Computed values

* amorphous SiO2 with a surface OH density of 4.1 nm⁻², O atom (bonded to C and Ti; one of 3 alike) of intact adsorbed Ti(OMe)4, at a coverage of 0.69/nm²: r2SCAN ΔSCF on r2SCAN+rVV10 geometries (remark: not checked against measurements; one small patch, and a learned potential made the glass; the surface is metastable, as it has a lower form) core-level O 1s binding-energy shift (relative to O bonded to C and Ti in gaseous Ti(OMe)4) 0.28 eV, initial-state part of the O 1s shift (relative to O bonded to C and Ti in gaseous Ti(OMe)4) 1.02 eV, final-state (screening) part of the O 1s shift (relative to O bonded to C and Ti in gaseous Ti(OMe)4) -0.74 eV
* Mo(110) with one threefold-site O atom per two top-layer Mo atoms (2×1 periodicity), O atom (in C8H10O2Ru; bonded to C, and to 2 Mo of the surface) of reacted tricarbonyl(2,3-dimethylbutadiene)ruthenium (split into C8H10O2Ru (on Mo and O) and CO (on Mo)), at a coverage of 0.89/nm²: RPBE ΔSCF on r2SCAN+rVV10 geometries (remark: not checked against measurements; other products may be lower) shift in oxygen 1s binding energy, after addition of the substrate's work function before adsorption, from that of oxygen bonded to carbon in Ru(dmbd)(CO)3 vapour -2.44 eV
* amorphous In-Ga-Zn-O (In:Ga:Zn = 10:1:1), O atom (neighbours Zn at 1.99 Å (which has 5 O), In at 2.00 Å (5 O), In at 2.05 Å (5 O)), pristine, quenched model 2: r2SCAN ΔSCF (remark: not checked against measurements; a learned potential made the glass) O 1s binding energy relative to the average for oxygen in the defect-free film -0.18 eV
* non-crystalline In-Ga oxide of metal composition In:Ga = 1:5, O atom (neighbours Ga at 1.81 Å (which has 4 O), Ga at 1.92 Å (3 O), In at 2.12 Å (5 O); 2.17 Å from the defect) at an O vacancy (charge 0; the missing O was bonded to 4 Ga; nearest metals Ga at 1.3 Å, Ga at 1.6 Å, Ga at 2.3 Å, Ga at 2.3 Å and Ga at 3.4 Å): LAK ΔSCF on r2SCAN geometries (remark: not checked against measurements; a learned potential made the glass) O 1s binding energy relative to the average for oxygen in the defect-free film -0.03 eV
* amorphous HfO2 on amorphous SiO2, O atom (bonded to 3 Hf at 1.97 to 2.09 Å; 3.8 Å from the defect's centre; 3.2 Å into the amorphous HfO2 from the interface) at an O vacancy (charge +1; spin moment 1 μB; 5.5 Å into the amorphous HfO2 from the interface) in a stack: PBEsol ΔSCF on HSE06 geometries (remark: atoms' shifts narrowly missed their lab check; one small model of the interface; the mean of any spin-split line) O 1s binding energy shift relative to the average inside the defect-free amorphous HfO2 -0.04 eV
* hydroxylated monoclinic ZrO2(-111), with 4.5 bridging OH per nm², O atom (in CHO2; bonded to C, and to Zr of the surface; one of 2 alike) of reacted HCOOH (split into CHO2 (on Zr) and H (on O)), coverage 0.75 per nm²: r2SCAN ΔSCF on r2SCAN+rVV10 geometries (remark: not checked against measurements; other products may be lower) ΔEB(O 1s) relative to C-bonded O in HCOOH gas -1.75 eV, initial-state part of BE(O 1s) − BE(1s of C-bonded O in HCOOH gas) 0.31 eV, screening contribution to the O 1s binding energy shift with respect to O bound to C in gaseous HCOOH -2.06 eV
* amorphous InGaZnO4 with a surface OH density of 6.9 nm⁻², O atom (in C2H6GaO; bonded to H and Ga, and to Ga of the surface) of the adsorbed product of the step O-GaEt2* + H2O → O-GaEt(OH)* + C2H6 (earlier: GaEt3 binds at O-H and loses Et as C2H6), at a coverage of 0.86/nm²: r2SCAN ΔSCF on r2SCAN+rVV10 geometries (remark: not checked against measurements; one small patch, and a learned potential made the glass; the surface is metastable, as it has a lower form; the product may have lower forms) O 1s binding energy shift relative to O bonded to 2 H in gas-phase H2O -2.23 eV, initial-state contribution to the oxygen 1s chemical shift from oxygen with 2 bonded hydrogen neighbours in H2O vapour 0.68 eV, final-state relaxation contribution to the O 1s chemical shift from oxygen bonded to 2 hydrogen atoms in the free H2O molecule -2.91 eV
* amorphous In-Ga-Zn oxide (In:Ga:Zn = 2:2:1), O atom (neighbours Ga at 1.80 Å (which has 4 O), Zn at 1.96 Å (4 O), In at 2.16 Å (6 O); H at 2.27 Å; 2.28 Å from the defect) at interstitial H (charge -1; as H on metal; nearest metals In at 1.8 Å, In at 2.0 Å, Ga at 2.8 Å, In at 3.1 Å and Zn at 3.2 Å): r2SCAN ΔSCF (remark: not checked against measurements; a learned potential made the glass; usually not the lowest form at this charge; without the cell's charged background, about 0.2 eV higher per unit of positive charge) O 1s binding energy relative to the average for oxygen in the defect-free film -0.28 eV
* uncovered (111) face of iridium, O atom (in C4CrO4; bonded to C; O-C 1.15 Å; one of 3 alike) of reacted Cr(CO)6 (split into C4CrO4 (on Ir) and 2 × CO (on Ir)), at a coverage of 0.98/nm²: RPBE ΔSCF on r2SCAN+rVV10 geometries (remark: not checked against measurements; other products may be lower) O 1s binding energy plus the adsorbate-free surface's work function minus the 1s binding energy of O bonded to C in gaseous Cr(CO)6 -2.65 eV
* HfO2 on SiO2/Si(001), O atom (bonded to 2 Si at 1.59 to 1.65 Å with an angle of 136°; 2.7 Å from the defect's centre; 0.6 Å into the amorphous SiO2 from the SiO2/HfO2 interface nearest the channel's upper face) at an O vacancy (charge 0; 2.7 Å into the amorphous SiO2 from the SiO2/HfO2 interface nearest the channel's upper face) in a stack: HSE06 ΔSCF (remark: atoms' shifts narrowly missed their lab check; one small model of the interface) ΔEB(O 1s) relative to the average inside the defect-free amorphous SiO2 on the upper channel surface -0.18 eV
* uncovered (111) face of copper, O atom (bonded to S, and to Cu of the surface) of intact adsorbed MeSO3H, at a coverage of 1.14/nm²: r2SCAN ΔSCF on r2SCAN+rVV10 geometries (remark: not checked against measurements) core-level O 1s binding-energy shift (relative to O bonded to S in gaseous MeSO3H, after adding the adsorbate-free surface's work function) -1.35 eV, initial-state part of the O 1s shift (relative to O bonded to S in gaseous MeSO3H, after adding the adsorbate-free surface's work function) 1.12 eV, final-state (screening) part of the O 1s shift (relative to O bonded to S in gaseous MeSO3H, after adding the adsorbate-free surface's work function) -2.47 eV
* amorphous In-Ga-Zn-O (In:Ga:Zn = 2:3:1), O atom (neighbours Ga at 1.83 Å (which has 5 O), Ga at 1.93 Å (5 O), In at 2.15 Å (5 O); 1.93 Å from the defect) at an O vacancy holding one H (charge -1; as H on metal; the missing O was bonded to 1 In and 2 Ga; nearest metals Ga at 1.6 Å, Ga at 2.2 Å, In at 2.5 Å, Ga at 2.7 Å and Ga at 3.5 Å): HSE06 ΔSCF on r2SCAN geometries (remark: not checked against measurements; a learned potential made the glass; it may ionize in a larger cell; metals trap two of the electrons, and in HSE06 such forms are almost never as stable as charge +1; without the cell's charged background, about 0.2 eV higher per unit of positive charge) O 1s binding energy relative to the average for oxygen in the defect-free film -0.72 eV
* amorphous In-Ga-Zn-O (In:Ga:Zn = 3:2:1), O atom (of a hydroxyl; neighbours In at 2.04 Å (which has 5 O), In at 2.16 Å (6 O); H at 0.984 Å; 0.98 Å from the defect) at interstitial H (charge -1; as a hydroxyl; nearest metals In at 2.6 Å, In at 2.7 Å, In at 2.9 Å, In at 2.9 Å and Ga at 3.2 Å): r2SCAN ΔSCF (remark: a learned potential made the glass; it may ionize in a larger cell; metals trap two of the electrons, and in HSE06 such forms are almost never as stable as charge +1; without the cell's charged background, about 0.2 eV higher per unit of positive charge) O 1s binding energy relative to the average for oxygen in the defect-free film 1.28 eV
* amorphous In-Ga-Zn oxide (In:Ga:Zn = 1:1:2), O atom (of a hydroxyl; neighbours Zn at 1.92 Å (which has 4 O), Zn at 2.01 Å (4 O), In at 2.45 Å (6 O); H at 0.988 Å; 0.99 Å from the defect) at interstitial H (charge +1; as a hydroxyl; nearest metals Zn at 2.3 Å, Zn at 2.5 Å, Ga at 2.5 Å, In at 2.9 Å and Ga at 3.0 Å): LAK ΔSCF on r2SCAN geometries (remark: a learned potential made the glass; without the cell's charged background, about 0.2 eV higher per unit of positive charge) O 1s binding energy relative to the average for oxygen in the defect-free film 1.24 eV
* amorphous In-Ga-Zn oxide (In:Ga:Zn = 3:1:1), O atom (neighbours Ga at 1.85 Å (which has 4 O), Ga at 1.88 Å (4 O), Zn at 1.93 Å (4 O); 2.44 Å from the defect) at interstitial H (charge -1; as H on metal; nearest metals In at 1.8 Å, Ga at 1.8 Å, In at 3.1 Å, Ga at 3.1 Å and In at 3.4 Å): HSE06 ΔSCF on r2SCAN geometries (remark: not checked against measurements; a learned potential made the glass; usually not the lowest form at this charge; without the cell's charged background, about 0.2 eV higher per unit of positive charge) O 1s binding energy relative to the average for oxygen in the defect-free film 0.06 eV
* SiO2-covered Si(110), O atom (bonded to 2 Si at 1.59 to 1.72 Å with an angle of 131°; 2.3 Å from the defect's centre; 1.2 Å into the amorphous SiO2 from the interface) at interstitial H (charge -1; 0.1 Å into the Si from the interface) in a stack: PBEsol ΔSCF on HSE06 geometries (remark: atoms' shifts narrowly missed their lab check; one small model of the interface) O 1s binding energy shift relative to the average inside the defect-free amorphous SiO2 -2.14 eV, initial-state (IS) core-level shift ΔEIS of O 1s, with the mean binding energy inside the defect-free amorphous SiO2 taken as zero -1.04 eV, core-hole relaxation contribution to the O 1s chemical shift vs. the defect-free a-SiO2 interior average -1.10 eV